Simulation summary

According to r2SCAN+rVV10, Cu2SnTe3 (copper tin telluride) (Imm2, orthorhombic) has a magnetization M of 0.00 μB per atom. According to r2SCAN+rVV10, α-SeO2 has a magnetization M of 0.00 μB per atom. According to r²SCAN, Ca3WO6 (P21/c) has a magnetization M of 0.00 μB per atom. According to r²SCAN, Cd2Ge2As3N (C2, monoclinic) has a magnetization M of 0.00 μB per atom. At the r²SCAN level, TiMo intermetallic (Cmmm, orthorhombic) shows a magnetization M of 0.00 μB per atom. At the r²SCAN level, SrMg5Sn2 intermetallic (Immm, orthorhombic) shows a magnetization M of 0.00 μB per atom. According to r²SCAN, Y3Zr2N4 (yttrium zirconium nitride) (P-3m1, trigonal) has a magnetization M of 0.00 μB per atom. At the r²SCAN level, BaY2Si2O7F2 (P-1, triclinic) shows a magnetization M of 0.00 μB per atom. At the r²SCAN level, Y3BiO7 (Cmcm) shows a magnetization M of 0.00 μB per atom. According to r²SCAN, Zn3TeSe2 (Cc, monoclinic) has a magnetization M of 0.00 μB per atom. At the r²SCAN level, V4MoMn intermetallic (P4/mmm, tetragonal) shows a magnetization M of 0.00 μB per atom. According to r²SCAN, gurimite (Ba3V2O8) has a magnetization M of 0.00 μB per atom. At the r2SCAN+rVV10 level, SrBiS2F (P4/nmm) shows a magnetization M of 0.00 μB per atom. At the r²SCAN level, LaTiGe3 (lanthanum titanium germanide) (P6_3/mmc, hexagonal) shows a magnetization M of 0.00 μB per atom. According to r²SCAN, Ti3GeO8 (P2/m, monoclinic) has a magnetization M of 0.00 μB per atom. At the r²SCAN level, Zr2GeTe (P6_3/mmc, hexagonal) shows a magnetization M of 0.00 μB per atom. According to r²SCAN, SrS3 (strontium sulfide) (P-42_1m, tetragonal) has a magnetization M of 0.00 μB per atom. At the r²SCAN level, La2AuZnGe2 (lanthanum gold zinc germanide) (Pmm2, orthorhombic) (remark: the magnetic order is undecided) shows a magnetization M of 0.05 μB per atom. According to r²SCAN, MnCoGa intermetallic (P-3m1, trigonal) has a magnetization M of 0.00 μB per atom. At the r²SCAN level, Y3HfN4 (yttrium hafnium nitride) (Cmmm, orthorhombic) shows a magnetization M of 0.00 μB per atom. At the r²SCAN level, ordered Mg0.75Zn0.25Te (P-43m, cubic) shows a magnetization M of 0.00 μB per atom. According to r²SCAN, TaNi intermetallic (R-3m, rhombohedral) (remark: the magnetic order is undecided) has a magnetization M of 0.13 μB per atom. According to r²SCAN, Cu3ScSe3 (copper scandium selenide) (R-3, rhombohedral) has a magnetization M of 0.00 μB per atom. At the r²SCAN level, Hf3NiC (hafnium nickel carbide) (Cmcm, orthorhombic) shows a magnetization M of 0.00 μB per atom. At the r²SCAN level, Er11Co4Al9 intermetallic (Cmmm, orthorhombic) (remark: 4f moments left out; the magnetic order is undecided) shows a magnetization M of 0.00 μB per atom. At the r²SCAN level, Sc8ZrN6 (scandium zirconium nitride) (R-3, rhombohedral) shows a magnetization M of 0.00 μB per atom. At the r2SCAN+rVV10 level, chalcopyrite CdSiAs2 shows a magnetization M of 0.00 μB per atom. At the r2SCAN+rVV10 level, TiTe3 (titanium telluride) (P2_1/m, monoclinic) shows a magnetization M of 0.00 μB per atom. According to r²SCAN, cubic CdS (F-43m, cubic) has a magnetization M of 0.00 μB per atom. At the r2SCAN+rVV10 level, Sc3SbTe2 (R-3m) shows a magnetization M of 0.00 μB per atom. According to r²SCAN, Ti6InSb (titanium indium antimonide) (Pm-3, cubic) has a magnetization M of 0.87 μB per atom. According to r²SCAN, face-centered cubic Th has a magnetization M of 0.00 μB per atom.